First-principles data

Mn₃Pd₅CuPb in P4/mmm, No. 123 | DFT (r2SCAN) | net magnetic moment 0.01 μB/atom
Ta7HgTeSe in P4/nmm | r2SCAN+rVV10 | net magnetic moment 0.00 μB/atom
Hf₁₅MoC₁₆ in Im-3m, No. 229 | DFT (r2SCAN) | net magnetic moment 0.00 μB/atom
TlBa₂NbO₆ in R-3, No. 148 | hybrid DFT (HSE06) | net magnetic moment 0.00 μB/atom
Ti3N4 in P63/m | DFT (r2SCAN) | net magnetic moment 0.00 μB/atom
NiPd₃Hg₂Al₃ in I4mm, No. 107 | DFT (r2SCAN) | net magnetic moment 0.00 μB/atom
MgSc₂Se₄ (magnesium scandium selenide) in Imma, No. 74 | DFT (r2SCAN) | net magnetic moment 0.00 μB/atom
MoFeSi₂ in P2₁, No. 4 | DFT (r2SCAN) | net magnetic moment 0.00 μB/atom
K₃Sc₄Te₈ in R-3m, No. 166 | r2SCAN+rVV10 | net magnetic moment 0.00 μB/atom
KGaAs₄ in Pnma, No. 62 | DFT (r2SCAN) | net magnetic moment 0.00 μB/atom
HfPt₁₁B₃ in P-6m2, No. 187 | DFT (r2SCAN) | net magnetic moment 0.00 μB/atom
PtSnGe₂As₄ in I-42m, No. 121 | HSE06+D3 | net magnetic moment 0.00 μB/atom
CaLa₂Gd₂MgSi₂O₁₂ in I4₁/acd, No. 142 | DFT (r2SCAN) (remark: the magnetic order is undecided) | net magnetic moment 0.70 μB/atom
NaBi₄ReO₁₀ in P-1, No. 2 | hybrid DFT (HSE06) | net magnetic moment 0.00 μB/atom
CaAgCl3 in R3c | r2SCAN+rVV10 | net magnetic moment 0.00 μB/atom
Pt₄InGe₃ in Cmc2₁, No. 36 | DFT (r2SCAN) | net magnetic moment 0.00 μB/atom
In₃₂Sn₂Bi₃₀O in Pm, No. 6 | r2SCAN+rVV10 | net magnetic moment 0.00 μB/atom
Pd₁₂Cu₃Sb₄ in P6₃/m, No. 176 | DFT (r2SCAN) | net magnetic moment 0.00 μB/atom
Na₄Mg₂Sn₆B₉N₉Se₁₆ in P-6m2, No. 187 | r2SCAN+rVV10 | net magnetic moment 0.00 μB/atom
TiSeS in Pmn21 | r2SCAN+rVV10 | net magnetic moment 0.00 μB/atom
Y₂Tc₂O₇ in Fd-3m, No. 227 | DFT (r2SCAN) | net magnetic moment 0.00 μB/atom
LiMoO2 in Pmmn | r2SCAN+U | net magnetic moment 0.00 μB/atom
WOsIr₂ in Pmmn, No. 59 | DFT (r2SCAN) | net magnetic moment 0.00 μB/atom
Al₂₃GeB₈N₃₂ in P1, No. 1 | DFT (r2SCAN) | net magnetic moment 0.00 μB/atom
Cs₂La₂AsS₂ in R-3m, No. 166 | optB86b-vdW | net magnetic moment 0.07 μB/atom
PaZrC₂ in R-3m, No. 166 | DFT (r2SCAN) | net magnetic moment 0.00 μB/atom
NiMn₂TiO₆ in R-3, No. 148 | r2SCAN+U | net magnetic moment 0.00 μB/atom
K₂ZnZrSe₃S in Cm, No. 8 | r2SCAN+rVV10 | net magnetic moment 0.00 μB/atom
MgHgTe2 in R3m | r2SCANh | net magnetic moment 0.00 μB/atom
BaSrC₃ in C2/m, No. 12 | DFT (r2SCAN) | net magnetic moment 0.00 μB/atom
RhPdIn2 in Fm-3m | DFT (r2SCAN) | net magnetic moment 0.00 μB/atom
B₃As₂O₆F₃ in R-3c, No. 167 | hybrid DFT (HSE06) | net magnetic moment 0.00 μB/atom